crystal, space group, case, theory, remark, result
layered hexagonal (held flat) GaN with Zn on 12.5% of the cation sites and Ge on 12.5% of the cation sites, -, "stress-free, one quasi-random Ga36Zn6Ge6N48 cell", r2SCAN+rVV10, -, mean atomic charge of Ga from Bader analysis 1.70 e; mean atomic charge of Ge from Bader analysis 2.11 e; mean atomic charge of Zn from Bader analysis 1.15 e; mean atomic charge of N from Bader analysis -1.68 e
gaseous GaOBr, -, name: bromooxogallium, binary-encounter-Bethe (BEB) theory on G0W0 levels//ωB97X-D3(BJ), not checked against measurements, total ionisation cross section σ_ion for 100 eV electrons 8.40 Å²; total ionisation cross section σ_ion for 200 eV electrons 6.90 Å²; total ionisation cross section σ_ion for 500 eV electrons 4.31 Å²; total ionisation cross section σ_ion for 1000 eV electrons 2.72 Å²
"Sc,Mo co-doped antipolar orthorhombic Pbca HfO2 with 6.25% Sc and 3.12% Mo on the cation sites", -, "stress-free, one quasi-random Hf29Sc2MoO64 cell", DFT-PBEsol, not checked against measurements, shortest edge length of the pseudo-cubic unit cell 4.981 Å; intermediate axis length of the pseudocubic unit cell 5.040 Å; long-axis lattice parameter of the pseudocubic cell 5.209 Å
beta-Si3N4, P6_3/m, "C–vacancy complex (C(N)–Vac(N)), on the N site with 3 Si neighbours at a mean 1.73 Å and the N site with 3 Si neighbours at a mean 1.74 Å, net spin 1 μB at charge +1 and 0 μB at charge 0, in a metastable form at charge +1", hybrid DFT (HSE06), one charge is never the lowest (negative U); such values missed their lab check, "Franck–Condon shift dFC in charge state +1, from the geometry of charge state 0 0.93 eV; Franck–Condon shift dFC in charge state 0, from the geometry of charge state +1 1.01 eV"
bare Pt(111) surface, -, "ordered monolayer of the amine C4H11N (R-NH2 → RNH2*, R = butyl)", BEEF-vdW on rev-vdW-DF2 geometries, "not checked against measurements; a small difference, which magnifies errors", reaction energy per additional molecule as coverage goes from 3.75 to 4.28 nm⁻² (negative if favourable) -0.8 eV; reaction energy per additional molecule as coverage goes from 4.28 to 5.00 nm⁻² (negative if favourable) -0.1 eV
"RhCl3 adsorbed on (110)-oriented, Al/Rh-terminated RhAl after prior adsorption of 4.9 C2H5 per nm²", -, 1.01 nm² cell, optB88-vdW//rev-vdW-DF2, the same calculation in rev-vdW-DF2 missed its lab check on clean surfaces, energy of adsorption (negative = exothermic) -3.30 eV
"SiH3Cl* → SiH2Cl* + H* on Br-precovered, Si-terminated TaSi2(10-12) (7.9 Br/nm²)", -, 1.53 nm² cell, harmonic transition-state theory on rev-vdW-DF2, this method missed its lab check on clean surfaces' barriers; the layer has a lower arrangement that the search missed; the surface itself rearranges; may include a further rebuilding of the surface, "log10(reaction probability per collision from the gas) at 300 °C, site blocking by the layer ignored -11.5"
amorphous In-Ga-Zn oxide (In:Ga:Zn = 1:3:6), -, "O atom (bonded to 1 In, 1 Ga and 2 Zn; 3.54 Å from the defect) at an O vacancy holding one H (charge -1; as H on metal; the missing O was bonded to 1 In, 1 Ga and 2 Zn; nearest metals Zn at 1.5 Å, Ga at 1.7 Å, Zn at 2.0 Å, In at 2.6 Å and Ga at 3.5 Å)", LAK on r2SCAN geometries, "such values missed their lab check; a learned potential made the glass; metals trap two of the electrons, and in HSE06 such forms are almost never as stable as charge +1", ¹⁷O quadrupole coupling C_Q (eQV_zz/h) 2.79 MHz
"silanol-terminated SiO2(101) in the α-cristobalite structure, αOH = 4.9 OH/nm² (single silanols only)", -, "reaction O-Fe(acac)2* + H2O → O-Fe(OH)(acac)* + Hacac (co-reactant's ligand exchange; following O-H* + Fe(acac)3 → O-Fe(acac)2* + Hacac; the grafted Fe is bonded to one O of the surface), 1.63 nm² cell", transition-state theory on rev-vdW-DF2//r2SCAN+rVV10, r2SCAN+rVV10 missed its lab check on barriers; a higher saddle may lie on the way; a lower path may exist; the products lie above the transition state, "log10 r (r in s⁻¹ per free site), from the gas phase at 1 Torr and 100 °C 0.6; log10 r (r in s⁻¹ per free site), from the gas phase at 1 Torr and 200 °C 0.7; log10 r (r in s⁻¹ per free site), from the gas phase at 1 Torr and 300 °C 0.8; log10 r (r in s⁻¹ per free site), from the gas phase at 1 Torr and 400 °C 0.9; log10 k_ads→TS (k in s⁻¹) at 100 °C 2.3; log10 k_ads→TS (k in s⁻¹) at 200 °C 4.4"
diamond cubic Si, Fd-3m, "B–Cr complex (B(Si)–Cr(i)), charge 0, C3v symmetry, local vibrational mode: the only one found about its light atoms", DFT (r2SCAN), further local modes may be missing, "¹¹B→¹⁰B isotope shift of the harmonic frequency for the defect's B atom 29.0 1/cm; Δω_harm (²⁸Si→³⁰Si, one Si at 2.07 Å from defect B) -2.3 1/cm"
4H-SiC, -, "F–Mg complex (F(C)–Mg(Si)), 4H polytype, charge 0, spin 1/2, on the hexagonal site of C and the quasi-cubic site of Si, about C1 symmetry, nucleus: Si with 4 C at 1.86 to 1.89 Å, 2.93 Å from the atom with the most spin", PBEsol on HSE06 geometries, this charge is never the stable one, spin density integrated over the atom's Voronoi cell 0.019 electrons
elementary step CHCHCHCHC* → CCHCHCHC* + H* at the Al/Ru-terminated (110) surface of RuAl, -, -, optB88-vdW//rev-vdW-DF2, not checked against measurements, "energy change of the surface reaction, each species adsorbed on its own -0.60 eV"